Calculated properties

According to r2SCAN+D3(BJ)-ATM, tetragonal CuOSeY (No. 129) has a volume of 16.2 Å³ per atom.